DFT results

vanadium metal (space group #229), N_i defect, ground-state configuration, N adjacent to 6 V; r2SCAN (remark: run without spin, though r2SCAN would give the crystal moments); d_min(N-V) 1.90 angstrom; distance between the N atom and the closest V site of the perfect lattice 1.49 angstrom